First-principles data

iridium oxide (P4_2/mnm, #136); RPBE (remark: not checked against measurements); ρ₀λ product along a (constant mean free path approximation) 11.0 ×10⁻¹⁶ Ω m²; product of bulk resistivity and electron mean free path for current along c, with constant mean free path 16.2 ×10⁻¹⁶ Ω m²; orientation-averaged ρ₀λ figure of merit in the constant-mean-free-path approximation 12.3 ×10⁻¹⁶ Ω m²
zirconium dioxide (Pca2_1, #29), Ru(Zr) center; DD-RSH-CAM (remark: the carriers may be the host's own; a charge may not be stable); highest stable charge state 4 e
γ-InSe (R3m), C on Se's site, on the 3a site with 3 In neighbours at a mean 2.65 Å; r2SCAN+rVV10; number of singly occupied orbitals in the 0 charge state 0.0; number of singly occupied orbitals in the -1 charge state 1; C local moment for q = -1 (PAW sphere) 0.40 μ_B
Mo adatom on Mo(100); transition-state theory on RPBE with PBEsol's prefactor (remark: the same calculation in r2SCAN+rVV10 missed its lab check on barriers; probably depends on the cell's size; the prefactor is assumed, and may be tenfold off); exchange rate per path with a surface atom at 25 °C 1.3e-14 s⁻¹; exchange rate per path with a surface atom at 100 °C 2.6e-09 s⁻¹; exchange rate per path with a surface atom at 250 °C 0.0029 s⁻¹; exchange rate per path with a surface atom at 400 °C 6.5 s⁻¹
oxygen vacancy (V_O) in amorphous indium gallium oxide with In:Ga = 1:2, 180-atom supercell, sample 2; DD-PBE0 + transition-state theory with r2SCAN prefactors (remark: a learned potential made the glass; not checked against measurements; corrected for the glass's own relaxation); log10 defect diffusivity (cm²/s), 100 °C, EF at conduction band minimum, trapping at q = 0 -35.7; log10 defect diffusivity (cm²/s), 200 °C, EF at conduction band minimum, trapping at q = 0 -28.4; log10 defect diffusivity (cm²/s), 300 °C, EF at conduction band minimum, trapping at q = 0 -23.7; log10 defect diffusivity (cm²/s), 400 °C, EF at conduction band minimum, trapping at q = 0 -20.3
the gas-phase dissociation NiI → Ni + I; CCSD(T)//ωB97X-D3(BJ) (remark: not checked against measurements; includes a large, rough spin-orbit shift); dissociation energy at 0 K 2.88 eV
a-SiCN:H with 39 at.% H (modeled as Si36N22C28H54), reaction Si-C + HBr → Si-Br + H-C of one molecule with one Si-C bond, one bond picked for low TS energy, initial length 1.92 Å, attacked Si coordination: 2 N + 2 C, leaving C coordination: 1 H + 3 Si (93°, 102°, 146° to the bond), values for the product; r2SCAN+rVV10 (remark: the glass is a bond-switching model); Bader charge on the attacked Si atom 2.84 e; q_Bader(leaving C) -1.39 e; Bader effective charge of the Br atom originating from the molecule -0.69 e; Bader charge of the transferred hydrogen -0.02 e
*SiHF3 → *SiF3 + *H on t-WSi2(112) (tetragonal phase, Si-terminated); r2SCAN+rVV10//rev-vdW-DF2 (remark: not checked against measurements); ΔEr (each adsorbed species calculated separately) -1.26 eV
neutral hydrolysis of the Ge–H bond of SiGe in aqueous media (cluster model: GeH2(SiH3)–H), pure water, 3 explicit water molecules added, direct reaction, no adduct formed; ωB97M-V/SMD//B3LYP-D4 (remark: this method missed its lab check; ωB97M-V's barriers for Ge and SiGe are far above those from measured etch rates); Gibbs free energy of activation ΔG‡ at 25 °C for the greatest climb from the reactants or any previously reached minimum 188.9 kJ mol⁻¹; log10(k_Eyring/s⁻¹) per bond at 25 °C in pure water -20.3
bare Ru(0001), reaction Ru(cymene)(chd) → Ru(cymene)* + chd* (Ru(cymene)(chd) = (1,3-cyclohexadiene)(p-cymene)ruthenium) at a full inhibitor layer of (dimethylamino)trimethylsilane (bound by SiMe3(NMe2) → SiC5H14N* + ½ H2; 1.9 per nm²), less one molecule per cell,, 1.57 nm² cell, gas at 10 Pa; transition-state theory on rev-vdW-DF2//r2SCAN+rVV10 (remark: not checked against measurements; a spectator ligand has slipped on or left its metal; an unconfirmed saddle; the product can fall back, so it assumes a further step that takes 1 s; with estimated vibrations); lg(r_net / s⁻¹) per site, competing pathways excluded, T = 150 °C -4.4; lg(r_net / s⁻¹) per site, competing pathways excluded, T = 250 °C -3.4; lg(r_net / s⁻¹) per site, competing pathways excluded, T = 350 °C -4.1
amorphous SiO2 with one OH group to six Si (modelled as Si36O75H6), reaction Si-OH + H2O → Si-OH + H2O of one molecule with one Si-OH bond, at one 1.62 Å bond picked for a low product, with the attacked Si bonded to 4 O, and the leaving O to 1 H and 1 Si at an angle of 116° to the bond; PBE0-D3(BJ) on r2SCAN+rVV10 geometries (remark: barely checked against measurements; the glass is a bond-switching model; probably about 0.2 eV too low, to judge by coupled cluster on molecules; leaves out any barrier to the bond's final parting); transition-state energy relative to the gas-phase molecule and pristine glass 0.97 eV; energy barrier relative to the most stable pre-reaction complex at the bond 0.94 eV
Cu (Fm-3m), Al on Cu's site at the extrinsic stacking fault on (111); PBEsol on r2SCAN geometries (remark: not checked against measurements); ΔE_seg (site adjacent to the fault plane, nearest position, negative = segregation favored) -0.054 eV; segregation energy at the lowest-energy site near the fault (negative = bound) -0.054 eV
hydroxylated (-111) surface of monoclinic HfO2 with 2.3 terminal and 2.3 bridging OH groups per nm², C atom (in C3H8HfN; bonded to 3 H and N) of the adsorbed product of the step O-H* + (O)2Hf(NEtMe)2* → (O)3Hf(NEtMe)* + HNEtMe (earlier: Hf(NEtMe)4 binds at O-H and loses NEtMe as HNEtMe, then the grafted group loses NEtMe as HNEtMe to another O-H), adsorbed at a surface density of 0.76 × 10¹⁴ per cm²; r2SCAN ΔSCF on r2SCAN+rVV10 geometries (remark: not checked against measurements; the product may have lower forms); XPS chemical shift of C 1s referenced to C bonded to 3 H and one N in TEMAHf vapor 0.05 eV; C 1s BE shift due to initial-state effects, relative to C coordinated by 3 H and N in gas-phase TEMAH 0.56 eV; C 1s final-state shift vs. C bonded to 3 H and N in TEMAHf vapor -0.51 eV
α-cristobalite SiO2(101) with 4.9 Q³ silanols/nm², Hf atom (in C6H20HfN3O3Zr; bonded to 2 O and 3 N) of the adsorbed product of the step Zr-O-H* + Hf(NMe2)4 → Zr-O-Hf(NMe2)3* + HNMe2 (earlier: ZrCl4 binds at O-H and loses Cl as HCl, then H2O replaces the grafted group's Cl with OH, releasing HCl (three times)), adsorbed at a surface density of 0.61 × 10¹⁴ per cm²; PBEsol ΔSCF on r2SCAN+rVV10 geometries (remark: its lab check passed, but had no case like this; its calibration, in a metal, may not carry over; the product may have lower forms; less sure for a transition metal in a compound); Hf 4f7/2 XPS peak position on a binding-energy scale zeroed at the adsorbate-free surface's vacuum level and calibrated with one measured line 20.49 eV
Cr + Sr system (two neutral atoms in free space), state: lowest found, energy reference: free atoms; scalar-relativistic LDA (remark: not checked against measurements); interaction energy at a separation of 2 Å 1.277 eV; interaction energy at a separation of 2.2 Å 0.574 eV; interaction energy at a separation of 2.4 Å 0.023 eV; interaction energy at a separation of 2.6 Å -0.494 eV; interaction energy at a separation of 2.8 Å -0.758 eV
the reaction SiHCl3* → SiCl3* + H* on Si-terminated C49-TiSi2(021) (axes a < c < b); RPBE//rev-vdW-DF2 (remark: the reactant is unbound in this method, so this means little); activation barrier relative to the adsorbed reactant 0.51 eV